Simulation summary

Compound  System  Method  Remark  Result
freestanding (-111)-oriented monoclinic ZrO2 (P21/c) thin film with a thickness of 6 cation layers  with 2 H2O taken up on each face, doped with 1 Al for Zr and 1 interstitial H per 44 Å² cell, dopants in the outermost cation layer  r2SCAN on r2SCAN+rVV10 geometries  not checked against measurements  solution energy (taking up corundum and H2O and giving off monoclinic ZrO2) 0.169 eV per Al
free-standing HfO2 slab (parent phase: antipolar orthorhombic Pbca, orientation: (001), cation layers: 6)  indexed on a 10.0 × 5.2 × 5.0 Å cell, bare, doped with 1 Al for Hf and 1 interstitial H per 52 Å² cell, dopants in the middle layers  LDA on r2SCAN+rVV10 geometries  not checked against measurements  solution energy (taking up corundum and H2O and giving off monoclinic HfO2) 0.906 eV per Al; magnitude of the change on doping in the vacuum-level step 0.80 eV
unsupported (101) thin film of I41/amd anatase TiO2 with a thickness of 6 metal-atom layers  2×1 cell, bare, 1 Al_Ti + 1 H_i per 39 Å² cell, dopants in the outermost cation layer  one-shot HSE06 on r2SCAN+rVV10 orbitals and geometries  not checked against measurements  solution energy (taking up corundum and H2O and giving off rutile TiO2) -0.173 eV per Al